Calculated properties

- bulk CuCl2 (C2/m), etch reaction CuCl2(s) + en(g) → CuCl2(en)(g) (en = ethylenediamine): rev-vdW-DF2//r²SCAN+rVV10 (remark: only r2SCAN+rVV10 has a lab check's verdict) energy of the overall reaction per atom removed 0.00 eV
- zinc-blende aluminum arsenide, carbon interstitial (C$_{\mathrm{i}}$): r²SCAN with HSE06 band edges (remark: a lower state may be missing) (+1/0) donor level above the valence band 0.59 eV, donor ionization energy (+1/0) 1.50 eV
- β-Si$_{3}$N$_{4}$(0001) with 6.0 × 10^14 cm⁻² NH$_{2}$ and 6.0 × 10^14 cm⁻² NH, etch step (*N)2(*NH)SiF + PF3(g) → (*N)2SiF2 + *NH(PF2) (PF3 breaking the Si-N back bond (to *NH)), surface area of 1.50 nm² per cell: r²SCAN+rVV10 bond distance of the new Si–F bond in the final state 1.63 Å, bond distance of the new N–P bond in the final state 1.71 Å
- wurtzite Al$_{0.67}$Sc$_{0.33}$N in which Mg replaces 18.8% of the cations and 6.25% of the N sites are left vacant for charge compensation, fully relaxed, single Al$_{23}$Sc$_{16}$Mg$_{9}$N$_{45}$ SQS: r2SCAN ε$_{⊥}$(0) relative to c at fixed strain 9.40, static relative permittivity ε$_{r}$ along c at constant strain 13.33
- gaseous Fe(CO)3⁺, cation of: tricarbonyliron: ωB97M-V//ωB97X-D3(BJ) spin degeneracy of the electronic ground state 4
- amorphous ternary oxide containing indium and zinc in a mole ratio of 1 to 2, Zn atom (bonded to 4 O at 1.89 to 2.12 Å), quenched, defect-free, sample ID 2: LAK on r²SCAN geometries (remark: such values missed their lab check; a learned potential made the glass) ⁶⁷Zn quadrupole coupling C_Q (eQV_zz/h) -27.7 MHz
- Ca$_{3}$Ni$_{7}$B$_{2}$ (#166): r2SCAN a (hexagonal axes) 5.101 Å, c (hexagonal axes) 21.094 Å
- InGaZnO$_{4}$ (IGZO) (#10), indium vacancy (V$_{\mathrm{In}}$), with an ordered cation distribution, In sublattice site surrounded by 6 O at 2.19 Å on average, net spin moment 2 μB when the charge is -1 and 1 μB when it is -2: HISS (remark: one charge is never the lowest (negative U); this method missed its lab check) (-1/-2) double acceptor level above the valence band 1.88 eV, (-1/-2) double acceptor level below the conduction band 2.17 eV
- Pt(MeCp)Me3 adsorbed on hydroxylated α-Al2O3(0001), with 15.3 bridging OH per nm², molecularly adsorbed at 0.73 per nm²: RPBE-D3//r²SCAN+rVV10 (remark: not checked against measurements) electronic adsorption energy ΔE$_{ads}$, exothermic negative -0.84 eV
- amorphous In-Ga-Zn-O (In:Ga:Zn = 4:2:3), Zn atom (neighbours O at 1.88, 1.99, 2.02 and 2.13 Å; nearest metal Zn at 2.79 Å; 4.58 Å from the defect) at an O vacancy (charge +1; the missing O was bonded to 2 In and 1 Zn; nearest metals In at 2.0 Å, Zn at 2.1 Å, In at 2.2 Å, Ga at 3.5 Å and In at 3.5 Å): LAK on r²SCAN geometries (remark: a learned potential made the glass; it may ionize in a larger cell; this form is never the stable one in HSE06) integrated s spin density within the atom's PAW sphere 0.006 electrons, p-electron spin moment of the atom within its PAW sphere 0.004 electrons, local d spin magnetization in the PAW sphere 0.001 electrons
- Sn$_{4}$P$_{3}$ (tetratin triphosphide) (#166), r2SCAN-optimized geometry: r2SCAN G/A (ballistic) across (0001) 0.268 ×10¹⁵ S/m², G/A (ballistic) across (10-10) 0.403 ×10¹⁵ S/m², G/A (ballistic) across (11-20) 0.417 ×10¹⁵ S/m², G/A (ballistic) across (10-11) 0.401 ×10¹⁵ S/m²
- 4H-silicon carbide (#186), silver interstitial (Ag$_{\mathrm{i}}$), total spin moment of 1 μB in the 0 charge state and 0 μB in the -1 charge state, with a metastable structure in the 0 charge state: HISS (remark: one charge is never the lowest (negative U); from an extrapolated curve; such barriers missed their lab check, and real ones can be far lower) classical barrier to hole trapping by the defect in charge state -1, from configuration-coordinate curves 2.37 eV